Formula & Symmetry & Method & Remark & κe (Wiedemann–Franz, 300 K) [W/(m K)] & Bulk modulus divided by modulus of rigidity & Longitudinal sound velocity vL [km/s] & S-wave velocity VS [km/s] & vm [km/s] & Characteristic Debye temperature Θ [K] & Amorphous limit of the lattice thermal conductivity [W/(m K)] \\
\hline
Au1 Cu5 Ga2 & I4/mmm, #139 & r²SCAN & metallic, and in good metals electrons carry most of the heat & 100 & 3.92 & 4.36 & 1.90 & 2.15 & 272 & 0.82 \\